{"formula": "AlBN2", "sg": "P-4m2", "case": "+3% biaxial strain in the (110) plane", "xc": "DFT (LDA)", "volume [Å³ per atom]": 8.1}
{"formula": "monoclinic Cr-Au compound Cr3Au7", "sg": "C2/m, No. 12", "xc": "DFT-HSE06", "remark": "not the ground state", "net moment [μB per atom]": 1.35}
{"formula": "Sc6RuTe2", "sg": "P-62m", "case": "-2.25% uniaxial strain along [1-100]", "xc": "MACE-MPA-0 (machine-learned potential)", "energy relative to the unstrained cell [meV/atom]": 2.076, "uniaxial stress, positive in tension [GPa]": -1.354}
{"formula": "trigonal cesium hexafluoromanganate(IV) (Cs2MnF6)", "sg": "P-3m1, No. 164", "case": "-1% biaxial strain in the (0001) plane", "xc": "DFT-HSE06", "net moment [μB per atom]": 0.33}